Computed values

We ran DFT-r2SCAN on Sr<sub>2</sub>Al<sub>3</sub>Ge<sub>4</sub> in Cmce and found that its formation energy is -0.37 eV/atom. When C<sub>7</sub>H<sub>17</sub>Br<sub>2</sub>MnNO<sub>4</sub> in P2<sub>1</sub> is calculated with r²SCAN+rVV10, the formation energy is -0.53 eV/atom. When (NH<sub>4</sub>)<sub>2</sub>Ge<sub>7</sub>O<sub>15</sub> in C2/c is calculated with DFT-r2SCAN, the formation energy is -1.38 eV/atom. We ran DFT-r2SCAN on Ho<sub>2</sub>Fe<sub>3</sub>Si<sub>5</sub> in P4/mnc and found that its formation energy is -0.57 eV/atom. When CaY<sub>2</sub>Te<sub>3</sub> in P-3m1 is calculated with r²SCAN+rVV10, the formation energy is -1.68 eV/atom. When TiVAl<sub>6</sub> in P4/mmm is calculated with DFT-r2SCAN, the formation energy is -0.38 eV/atom. When La<sub>2</sub>CoNiGe<sub>4</sub> in Amm2 is calculated with DFT-r2SCAN, the formation energy is -0.74 eV/atom. When CeCdTl in P6<sub>3</sub>/mmc is calculated with DFT-r2SCAN, the formation energy is -0.40 eV/atom.